First-principles data

| Compound | Method | Result |
|---|---|---|
| Mo Σ9(221) grain boundary with a vacancy at the loose site | PET-MAD (a learned potential) | E_seg per defect -0.0949 eV; grain boundary energy 3.38 J m-2; GB excess volume 0.737 Å |
| In for Si in plane 2 (site 1, with 4 Si as neighbours) at a contact of amorphous Ti0.33Si0.67 on Si, sample 2 | r2SCAN (our DFT code, unrelaxed) | E_seg relative to the bulk -0.12 eV; electron barrier height shift 0.320 eV |
| oxygen on a monolayer of W on Os(0001) | r2SCAN (VASP, four layers) | adsorption energy ΔE_O at θ = 1/4 ML -4.34 eV; ΔWF at 1/4 ML coverage -0.32 eV |
| Si hopping along Si³⁺-O-Si³⁺ at a Si(110)/SiO2 interface, model B (across 27: Si-O-Si 138°) | HSE06 | formation energy referenced to the atom in crystalline Si 3.63 eV |
| O-segregated Σ5(310) boundary in Cu (interstitial position 1) | r2SCAN (VASP, on a learned potential's structure, cutoff ev: 450, mesh ang: 32) | E_seg per defect -1.04 eV; grain boundary energy 0.14 J m-2 |
| N-decorated Σ11(113) boundary in Rh (interstitial position 1) | r2SCAN | E_seg per defect -0.0600 eV; grain boundary energy 0.42 J m-2; GB excess volume 0.580 Å |
| a Σ3 twist (110) grain boundary in Cu with S in hole 1 | PET-MAD (a learned potential, grain ang: 14, relaxed ang: 9) | E_seg per defect -0.42 eV; GB excess volume 0.851 Å |
| Si⁰–Si²⁺–O diffusion pathway for sulfur at the interface between (001) silicon and SiO₂ (model A, entry 30: Si–Si = 2.39 Å, Si–O–Si = 141°) | HSE06 (VASP, on a learned potential's structure, mesh: 2) | reaction energy ΔE for the diffusion step 1.54 eV |
| silicon contacted by amorphous Ti₀.₅₀Si₀.₅₀ (sample 11) with Ga in place of Si at site 1 of plane 3 (4 neighboring Si atoms) | r2SCAN | ΔV (doped − undoped) -0.156 Å^3; residual energy E_res after removing the dopant 0.00052 eV; unsigned residual change in volume following dopant removal 0.20 Å^3 |
| germanium contacted by amorphous Ti₀.₅₀Ge₀.₅₀ (sample 2) with Sb in place of Ge at site 1 of plane 3 (4 neighboring Ge atoms) | r2SCAN (VASP, unrelaxed, k points: 4, spin orbit: False) | E_seg relative to the bulk -0.48 eV; electron barrier height shift -0.435 eV |
| O on Os(0001) under +3% strain | r2SCAN (VASP, free layers: 2, k points: 12, layers: 4) | adsorption energy ΔE_O at θ = 1/4 ML -2.88 eV; oxygen adsorption energy for the coverage step from 1/4 to 1/2 ML -2.29 eV; adsorption energy of oxygen on increasing the coverage from 1/2 to 1 ML -1.80 eV |
| pathway for SiCl₂ insertion into the H₃Si-NH₂ bond | CCSD(T) at the basis limit | insertion barrier height 7.76 kJ mol⁻¹; overall reaction energy -162.45 kJ mol⁻¹ |
| gallium impurity occupying germanium site 3 in plane 5, surrounded by 1 Ge and 3 Si, at an amorphous Ti₀.₅₀(Si,Ge)0.50 contact on Si₀.₅Ge₀.₅ (sample 13) | r2SCAN (VASP, relaxed) | E_seg relative to the bulk -0.09 eV; electron barrier height shift 0.623 eV; ΔV (doped − undoped) -3.49 Å^3 |
| (100) twist grain boundary (Σ5) of Cu decorated with C in interstitial void no. 1 | r2SCAN | GB excess volume 0.412 Å; specific resistance 0.49 fΩ m² |
| O adsorbed on monolayer Ru on Pt(111) after exposure to 30 L of O₂ at 400 K | kinetic Monte Carlo on BEEF-vdW (VASP) | oxygen surface coverage 0.71 ML |
| Ga_Si defect coordinated to 3 Co and 4 Si at site 2 in plane 1 of Si/a-Co₀.₅₀Si₀.₅₀ junction sample 1 | r2SCAN | ΔV (doped − undoped) 1.02 Å^3; residual energy E_res after removing the dopant 8e-05 eV; unsigned residual change in volume following dopant removal 0.21 Å^3 |
| a (20-21) grain boundary in Ru with S in hole 1 and O in hole 3 | LDA (CP2K, on a learned potential's structure) | specific resistance 0.886 fΩ m² |
| a Σ27(552) grain boundary in Mo, second form, with N in hole 2 and N for its roomy atom | r2SCAN (our DFT code, on a learned potential's structure, mesh ang: 28, transmission mesh ang: 130) | specific resistance 1.046 fΩ m² |
| O₂ on adsorbate-free Ti(0001) | HSE06 (our DFT code) | E_act (O₂ diss.) 0.00 eV; E_ads(O₂, dissociative) -12.88 eV; Φ before O₂ adsorption 4.64 eV |
| Si₀.₅Ge₀.₅ contacted by amorphous Ti₀.₅₀(Si,Ge)0.50 (wide sample 3) with the Si atom at site 1 of plane 3 (first neighbours: 1 Ge, 3 Si) replaced by Al | a tunnelling model on HSE06 + SOC | log₁₀(ρc in Ω·cm²) -9.01 |
| sample 8 of the Si/amorphous Ti₀.₅₀Si₀.₅₀ junction with Si replaced by P at site 2 of the film (neighbour shell of 2 Ti and 4 Si) | HSE06 (VASP, unrelaxed, k points: 2) | E_seg relative to the bulk -0.28 eV; electron barrier height shift -0.140 eV |
| germanium contacted by amorphous Ti₀.₅₀Ge₀.₅₀ (sample 2) with P in place of Ge at site 1 of plane 3 (4 neighboring Ge atoms) | r2SCAN | ΔV (doped − undoped) 1.95 Å^3; residual energy E_res after removing the dopant 0.00081 eV; unsigned residual change in volume following dopant removal 0.022 Å^3 |
| Σ = 7 (123) CSL boundary in molybdenum (second structure) with carbon both inserted in cavity 1 and substituted at the compressed site | r2SCAN (VASP, on a learned potential's structure, cutoff ev: 450, grain ang: 13, mesh ang: 32, relaxed ang: 9, semicore: True) | E_seg per defect -1.78 eV |
| H₂FSi–OH molecular system | CCSD(T) at the basis limit | bond energy E(Si–O) 5.777 eV; E_rxn with atomic fluorine -1.173 eV; reaction energy ΔEr with CF• -2.199 eV |